amorphous SiO2 with 4.1 OH/nm², reaction O-H* + Ru(PhEt)(Et-chd) → O-Ru(Et-chd)(PhEt·H)* (Ru(PhEt)(Et-chd) = (1-ethyl-1,4-cyclohexadiene)(ethylbenzene)ruthenium), 1.45 nm² cell by rev-vdW-DF2//r2SCAN+rVV10 (remark: r2SCAN+rVV10 missed its lab check on barriers; a lower path may exist; an approximate top, which may be no true saddle; one patch of a glass that a learned potential made; the adsorbed and transition states count from slightly different forms of the surface; the slab has a lower form) => activation barrier from the adsorbed state 1.16 eV